{"formula": "Fe₃PdPtNi₂", "sg": "P1̄", "xc": "HSE06", "remark": "doubtful: the cells may be in different spin or electronic states, so their differences needn't come from the stated change", "density of states within about 0.4 eV of the Fermi level [states/eV per atom]": 0.379, "spin polarisation near the Fermi level [%]": -45.94, "largest spin moment on one atom [μB]": 3.345}
{"formula": "BaPtIn5", "sg": "P4/mmm", "case": "neutral Pt-on-In antisite (3-fold site), 28-atom cell", "xc": "r2SCAN+SOC", "density of states within about 0.4 eV of the Fermi level [states/eV per atom]": 0.391}
{"formula": "SrMg₂PtGe", "sg": "I4mm", "case": "neutral Pt self-interstitial (Ptᵢ), 25-site supercell", "xc": "optB86b-vdW", "density of states within about 0.4 eV of the Fermi level [states/eV per atom]": 0.448}
{"formula": "SrLa₂Ni₉", "sg": "R3̄m", "xc": "r2SCAN", "density of states within about 0.4 eV of the Fermi level [states/eV per atom]": 0.770, "spin polarisation near the Fermi level [%]": -34.94, "largest spin moment on one atom [μB]": 0.452}
{"formula": "Ba4BiSe2", "sg": "I41/amd", "case": "neutral Bi interstitial, 28-atom cell", "xc": "BEEF-vdW", "density of states within about 0.4 eV of the Fermi level [states/eV per atom]": 0.471}
{"formula": "Ti₃Al₂", "sg": "R3̄m", "case": "Hf-for-Ti substitution (HfTi) (next to 7 Al and 7 Ti), substituted fraction x = 1/21", "xc": "HLE17", "remark": "doubtful", "density of states within about 0.4 eV of the Fermi level [states/eV per atom]": 0.767, "spin polarisation near the Fermi level [%]": -16.19, "net spin moment of the cell [μB]": 10.64, "largest spin moment on one atom [μB]": 1.253}
{"formula": "SrCaRhAgN", "sg": "Pmmm", "xc": "HSE06", "density of states within about 0.4 eV of the Fermi level [states/eV per atom]": 0.334, "shear modulus (Hill average) [GPa]": 37.43, "Young's modulus (Hill average) [GPa]": 95.56, "energy of mixing from Ca2RhAgN and Sr2RhAgN in the P4/mmm structure [meV/atom]": 15.47, "Poisson's ratio (Hill average)": 0.277, "longitudinal speed of sound in a polycrystal [km/s]": 4.654}
{"formula": "Zr₃Pt₄Si₄", "sg": "C2/m", "xc": "WC", "density of states within about 0.4 eV of the Fermi level [states/eV per atom]": 0.349}
{"formula": "Cu2SiSe3", "sg": "Imm2", "case": "Cl substituting for Se (next to 3 Cu and 1 Si), 1 in 15", "xc": "PBEsol", "density of states within about 0.4 eV of the Fermi level [states/eV per atom]": 0.124}
{"formula": "Y₂TiInN", "sg": "P4/mmm", "case": "vanadium-for-Ti substitution, dopant: V, 16.7%", "xc": "LDA", "density of states within about 0.4 eV of the Fermi level [states/eV per atom]": 0.745, "spin polarisation near the Fermi level [%]": 5.26, "net spin moment of the cell [μB]": 6.192, "largest spin moment on one atom [μB]": 1.817}
{"formula": "RhPd₂In₄", "sg": "I4/mmm", "case": "neutral missing Pd atom (VPd), 28-site supercell", "xc": "r2SCAN", "density of states within about 0.4 eV of the Fermi level [states/eV per atom]": 0.463}
{"formula": "Cu8Ni4In3Sn", "sg": "I4mm", "xc": "r2SCAN", "density of states within about 0.4 eV of the Fermi level [states/eV per atom]": 0.417, "energy of mixing from Cu2NiSn and Cu2NiIn in the P4/nmm structure [meV/atom]": -0.701}
{"formula": "Hf₂TaAu", "sg": "P4/mmm", "case": "neutral antisite Au on the Ta sublattice (AuTa), 32-site supercell", "xc": "r2SCAN", "density of states within about 0.4 eV of the Fermi level [states/eV per atom]": 0.849}
{"formula": "manganese aluminum boride MAB phase", "case": "Mg-for-Al substitution (MgAl), substituted fraction x = 1/5", "xc": "HSE06", "remark": "doubtful: it relaxed to a cell whose proportions differ from the given one's by over 8%", "density of states within about 0.4 eV of the Fermi level [states/eV per atom]": 0.203, "spin polarisation near the Fermi level [%]": -1.08, "net spin moment of the cell [μB]": 31.66, "largest spin moment on one atom [μB]": 3.402}
{"formula": "Ba2As", "sg": "Fm-3m", "xc": "LDA", "density of states within about 0.4 eV of the Fermi level [states/eV per atom]": 0.808}
{"formula": "CaPb₃", "sg": "Pm3̄m", "case": "neutral antisite Ca on the Pb sublattice (CaPb), 32-site supercell", "xc": "rev-vdW-DF2", "remark": "doubtful", "density of states within about 0.4 eV of the Fermi level [states/eV per atom]": 0.527}
{"formula": "2H-NbS2", "sg": "P63/mmc", "case": "Ge substituting for S, 1 in 16", "xc": "BEEF-vdW", "density of states within about 0.4 eV of the Fermi level [states/eV per atom]": 0.580}
{"formula": "Zr₄PtGa", "sg": "I422", "xc": "r2SCAN+SOC", "density of states within about 0.4 eV of the Fermi level [states/eV per atom]": 0.989}
{"formula": "LaRh2P2", "sg": "Cmme", "xc": "SOGGA11", "density of states within about 0.4 eV of the Fermi level [states/eV per atom]": 0.528}
{"formula": "LaAgAl4Ge2", "sg": "R-3m", "case": "neutral Ge-on-Al antisite (4-fold site), 32-atom cell", "xc": "rMS-RPBEl", "density of states within about 0.4 eV of the Fermi level [states/eV per atom]": 0.297}
{"formula": "Mg2CoAl3", "sg": "P63/mmc", "xc": "LDA", "density of states within about 0.4 eV of the Fermi level [states/eV per atom]": 0.504}
{"formula": "MoAl₅", "sg": "P6₃22", "case": "Ti-for-Mo substitution (TiMo), substituted fraction x = 1/6", "xc": "BEEF-vdW", "density of states within about 0.4 eV of the Fermi level [states/eV per atom]": 0.288}
{"formula": "Y3SeS2", "sg": "P-3m1", "case": "neutral Se vacancy, 24-atom cell", "xc": "HSE06", "density of states within about 0.4 eV of the Fermi level [states/eV per atom]": 0.432}
{"formula": "A15 Nb3Ge", "sg": "Pm-3n", "case": "Na substituting for Nb, 1 in 24", "xc": "HSE06", "density of states within about 0.4 eV of the Fermi level [states/eV per atom]": 0.698}